Computed values

Mo(PF$_3$)$_6$ on Mo(110) by detailed balance with unit sticking on optB88-vdW//rev-vdW-DF2 (remark: the same calculation in rev-vdW-DF2 missed its lab check on binding energies) → log10 of the desorption rate constant in s⁻¹ at 200 °C 12.1, log10 of the desorption rate constant in s⁻¹ at 300 °C 13.1, log10 of the desorption rate constant in s⁻¹ at 400 °C 13.8
Si(CH$_3$)$_3$(OC(CF$_3$)(CHC(CF$_3$)(O)))/Ru(0001) by detailed balance with unit sticking on rev-vdW-DF2 (remark: this method missed its lab check on binding energies) → log10 of the desorption rate constant in s⁻¹ at 200 °C -9.1, log10 of the desorption rate constant in s⁻¹ at 300 °C -3.9, log10 of the desorption rate constant in s⁻¹ at 400 °C -0.3
HCN on Si-terminated tetragonal MoSi$_2$(112) by detailed balance with unit sticking on optB88-vdW//rev-vdW-DF2 (remark: the same calculation in rev-vdW-DF2 missed its lab check on binding energies; the surface itself rearranges) → log10 of the desorption rate constant in s⁻¹ at 200 °C 1.0, log10 of the desorption rate constant in s⁻¹ at 300 °C 3.9, log10 of the desorption rate constant in s⁻¹ at 400 °C 5.9